crystal & space group & case & theory & result \\
\hline
AlCeCu3Ga & P2/m, monoclinic & +1.2% (010) biaxial strain & DFT (LDA) & longest distance from Al to its first shell of neighbours 2.632 Å; strain normal to the (010) plane -0.850 % \\
InN2Y & P4/mmm, tetragonal & uniaxially strained by +1% along [110] & DFT-PBE & mean transverse strain -0.251 % \\
I6LiRb2Sb & Fm-3m, cubic & - & PET-OMat-S (machine-learned potential) & volume 43.6 Å³/atom \\
GeNbSb & P4/nmm, tetragonal & uniaxial [110] strain of +3%, laterally clamped & DFT-PBEsol & density of states within about 0.2 eV of the Fermi level 0.299 states/eV per atom; energy relative to the unstrained cell 13.62 meV/atom; uniaxial stress, positive in tension 7.433 GPa \\